First-principles data

At the r²SCAN+rVV10 level, the band of the antisymmetric Hf-Cl stretch of Cl bonded to Hf (2 modes per cell) at the reacting site after the step O-H* + HfCl4 → O-HfCl3* + HCl on α-quartz SiO2(0001) with 9.7 geminal silanols per nm² (1.4 nm² cell) (remark: such values missed their lab check in r2SCAN+rVV10; the product may have lower forms; less sure, as it couples to atoms that were held) shows a harmonic freq. (intensity-weighted avg.) of 368 cm-1 and a vibrational wavenumber in the harmonic approximation with hydrogen exchanged for deuterium of 367 cm-1.